Within r2SCAN+rVV10, R-3m KLuS2(10-14) on Fd-3m Si(110) is found to have a W$_{sep}$ of 0.811 J/m^2, a shortest distance across the interface of 2.27 Å and an interfacial dipole shift of -1.93 eV.